DFT results

* rhombohedral BaBiO3 (space group R-3), Al substituting for Bi (site 1 of 2), 1 in 8: LDA (remark: doubtful: it includes the strain energy of another functional's geometry) energy of substitution -4.05 eV
* HfMoO4 (space group I41/amd): GGA-PBEsol effective mass of electrons 0.87 mₑ
* Sc9Al3O2 (space group P-3m1), Zn substituting for Al (site 1 of 2), 1 in 6: r²SCAN electronic DOS in a window of about ±0.4 eV centered on the Fermi energy 0.830 states/eV per atom
* trigonal Al1 B4 Ga3 N8 (space group P3m1), Si dopant on a B site (Si_{B}) (site 2 of 4), 8.33% Si doping: HSE (remark: doubtful: the moment doesn't fit the electron count, so bands are partly filled on this k-mesh) computed widest gap in the density of states around EF 3.916 eV, computed energy gap between occupied and unoccupied states 0.000 eV, total spin magnetic moment of the cell 0.773 μB, max. atomic spin moment ms 0.031 μB
* tetragonal strontium iron rhenium oxide(100) surface, d_slab = 5.5 Å: r2SCAN+rVV10 total magnetic moment per atom 0.50 Bohr magnetons per atom
* hexagonal pentatitanium trisilicide, Y dopant on a Ti site (Y_{Ti}) (8-fold site), site fraction 1/20: HSE electronic DOS in a window of about ±0.4 eV centered on the Fermi energy 0.425 states/eV per atom
* hexagonal Bi1 Pt2 Sn1(11-20) surface (space group P-6m2), d_slab = 10.6 Å: r2SCAN-L electron work function 4.39 eV
* triclinic F2 O3 Te2 (space group P-1): MS0 (remark: doubtful: it includes the strain energy of another functional's geometry) formation energy -1.49 eV atom⁻¹
* Cd3ZnSe3Te (space group Cm), (010) surface, 8.6 Å film: HISS ionization energy 6.49 eV
* hexagonal C1 Se1 Ti1 Zr1 (space group P-6m2): rSCAN electronic DOS in a window of about ±0.4 eV centered on the Fermi energy 0.283 states/eV per atom
* NiAs-type PtSn (space group P63/mmc), Co dopant on a Sn site (Co_{Sn}), site fraction 1/16: GGA-PBEsol cell parameter a 4.095 Å, c-axis length 5.443 Å, average distance from the dopant site to its 6 nearest neighbors 2.655 Å, atomic volume change ΔΩ/Ω0 -1.293 %
* InGa3PAs3 (space group P1), (010) surface, 4.0 Å film: HSE computed electronic band gap 2.34 eV
* Ge3Si2 (space group C2/c): PBE0 computed widest gap in the density of states around EF 1.797 eV, computed energy gap between occupied and unoccupied states 1.797 eV [expt.: Si0.4Ge0.6 (alloy, amorphous): optical gap = 1.41 eV (film, hydrogenated alloy)]
* molybdic anhydride-II, Sn dopant on a Mo site (Sn_{Mo}), site fraction 1/8: rVV10 computed energy gap between occupied and unoccupied states 0.022 eV
* trigonal Hf2 S3 Se3 Zr1 (space group P31m), free-standing 2D crystal, number of layers: 2: rVV10 computed minimum direct energy gap 1.400 eV
* monoclinic Cd3 Se2 Te3 Zn2 (space group Cm), Au dopant on a Cd site (Au_{Cd}) (next to 4 Se), site fraction 1/9: HSE (remark: doubtful: it includes the strain energy of another functional's geometry) energy of substitution 2.51 eV